Calculated properties

| crystal | case | method | remark | result |
|---|---|---|---|---|
| clean copper (111) surface | (cyclopentadienyl)tris(dimethylamido)hafnium adsorbed on a full inhibitor layer of octylphosphonic acid (bound by OctPO3H2 → PC8H18O3* + ½ H2; 5.4 per nm²), less one molecule per cell,, 1.48 nm² cell, gas at 10 Pa | transition-state theory on rev-vdW-DF2//r2SCAN+rVV10 | not checked against measurements; the reference layer relaxed to a lower form; with estimated vibrations | lg θeq for molecular adsorption at 250 °C, with no reactions considered -11.0 |
| distorted cubic TaN(100), bare | inhibitor layer of (dimethylamino)trimethylsilane (bound by SiMe3(NMe2) → SiC5H14N* + ½ H2), 1.54 nm² cell, 0.6 molecules per nm² | r2SCAN+rVV10 | its electronic state is in doubt | mean C–Ta bond distance between adsorbate and surface 2.23 Å; mean N–Ta bond distance between adsorbate and surface 2.38 Å; mean Q_Bader of a molecule's largest adsorbed fragment -0.55 e; Δμ per cell vs. the uninhibited surface (positive for positive end outward) 0.36 e Å |
| amorphous SiO2 film surface with an areal OH density of 4.1/nm² | reaction O-[C3H9Si]* + Mo(MeCp)(CO)2(NO) → O-Mo(CO)2(NO)* + [C3H9Si]MeCp (Mo(MeCp)(CO)2(NO) = dicarbonyl(methylcyclopentadienyl)(nitrosyl)molybdenum) at a full inhibitor layer of (dimethylamino)trimethylsilane (bound by SiMe3(NMe2) + H* → SiC3H9* + C2H7N; 2.8 per nm²), 1.45 nm² cell, gas at 10 Pa | transition-state theory on rev-vdW-DF2//r2SCAN+rVV10 | not checked against measurements; from a constrained structure, not a true saddle; one patch of a glass that a learned potential made; the final products' energy is unknown; the slab has a lower form; with estimated vibrations | lg(r_net / s⁻¹) per site, competing pathways excluded, T = 150 °C -46.2; lg(r_net / s⁻¹) per site, competing pathways excluded, T = 250 °C -37.6; lg(r_net / s⁻¹) per site, competing pathways excluded, T = 350 °C -31.8 |
| bare TiN(100) | reaction Ru(tmm)(CO)3 → Ru(tmm)(CO)2* + CO* (Ru(tmm)(CO)3 = tricarbonyl(trimethylenemethane)ruthenium) at a full inhibitor layer of acetone (bound by acetone → C3H5O* + ½ H2; 3.4 per nm²), 1.78 nm² cell, gas at 10 Pa | transition-state theory on rev-vdW-DF2//r2SCAN+rVV10 | not checked against measurements; from a constrained structure, not a true saddle; its electronic state is in doubt; other bonds change too; with estimated vibrations | log10 of the rate constant of the reverse reaction in s⁻¹ at 250 °C 6.7 |
| hydroxylated monoclinic HfO2(-111) surface with 2.3 terminal and 2.3 bridging OH groups per nm² | reaction Ru(tmm)(CO)3 → RuC7H6O3* (in which the surface's O-H bond parts; Ru(tmm)(CO)3 = tricarbonyl(trimethylenemethane)ruthenium) at a full inhibitor layer of (dimethylamino)trimethylsilane (bound by SiMe3(NMe2) + H* → SiC3H9* + C2H7N; 3.1 per nm²), less one molecule per cell,, 1.31 nm² cell, gas at 10 Pa | transition-state theory on r2SCAN+rVV10 | not checked against measurements; the product can fall back, so it assumes a further step that takes 1 s; the reference layer relaxed to a lower form; with estimated vibrations | lg(r_net / s⁻¹) per site, competing pathways excluded, T = 150 °C -8.5; lg(r_net / s⁻¹) per site, competing pathways excluded, T = 250 °C -9.8; lg(r_net / s⁻¹) per site, competing pathways excluded, T = 350 °C -10.6 |
| clean ruthenium (0001) surface | tetrakis(dimethylamido)hafnium adsorbed on a full inhibitor layer of butylsilane (bound by SiH3(nBu) → SiC4H10* + H2; 6.3 per nm²), 1.57 nm² cell, gas at 10 Pa | transition-state theory on r2SCAN+rVV10 | not checked against measurements; the reference layer relaxed to a lower form; with estimated vibrations | lg θeq for molecular adsorption at 250 °C, with no reactions considered -9.7 |
| clean tungsten (110) surface | reaction Zr(NMe2)4 → C8H23N4Zr* + H* (by C-H scission; Zr(NMe2)4 = tetrakis(dimethylamido)zirconium) at a full inhibitor layer of aniline (bound by aniline → C6H6N* + ½ H2; 2.7 per nm²), 1.48 nm² cell | optB88-vdW//r2SCAN+rVV10 | not checked against measurements; an unconfirmed saddle | ΔE‡ relative to the separated reactants 0.09 eV; energy barrier with respect to the adsorbed state 1.26 eV; transition-state destabilization by the inhibitor (positive if raised), inhibited minus uninhibited surface at their respective best sites 3.18 eV |
| wurtzite CoO(0001) with 5.7 bridging OH per nm² (a model of cobalt's native oxide) | reaction O-H* + Hf(NMe2)4 → O-Hf(NMe2)3* + HNMe2 (Hf(NMe2)4 = tetrakis(dimethylamido)hafnium) at a full inhibitor layer of butylphosphonic acid (bound by BuPO3H2 → PC4H10O3* + H*; 2.8 per nm²), 1.40 nm² cell, gas at 10 Pa | transition-state theory on optB88-vdW//r2SCAN+rVV10 | not checked against measurements; a surface atom is drawn up, over an unknown barrier; an unconfirmed saddle; other bonds change too; the true top may be higher; this method nearly closes the oxide's gap; with estimated vibrations | log10 of the surface reaction rate constant relative to the adsorbed state, k in s⁻¹, T = 250 °C 11.2 |
| clean molybdenum (110) surface | reaction AlCl3 → AlCl* + Cl* + Cl* at a full inhibitor layer of (dimethylamino)trimethylsilane (bound by SiMe3(NMe2) → SiC5H14N* + ½ H2; 2.0 per nm²), 1.54 nm² cell, gas at 10 Pa | transition-state theory on rev-vdW-DF2//r2SCAN+rVV10 | not checked against measurements; a higher saddle may lie on the way; the inhibitors move aside, over an unknown barrier; with estimated vibrations | log10 of the surface reaction rate constant relative to the adsorbed state, k in s⁻¹, T = 250 °C 12.3 |
| a-Si3N4 (F: 4.3 nm⁻², NH: 4.3 nm⁻²) | tetrakis(tert-butoxo)hafnium adsorbed, 1.16 nm² cell | HSE06-D3(BJ)//r2SCAN+rVV10 | not checked against measurements; crowded by its periodic images; one patch of a glass that a learned potential made; the slab has a lower form | E_ads of the molecule (negative = bound) -1.38 eV |